When Pt incorporated on the Cu sublattice (Pt$_\text{Cu}$) (8-fold site) in rhombohedral CoCu$_{3}$Al$_{2}$ (R$\bar{3}$m) (doped with 16.7% platinum) is calculated with PBEsol (remark: doubtful), the total spin magnetic moment of the cell is 1.215 Bohr magnetons.